{"compound": "AuTlS(100)", "space_group": "Cmce", "method": "DFT-r2SCAN", "γ_surf [J m-2]": 0.2}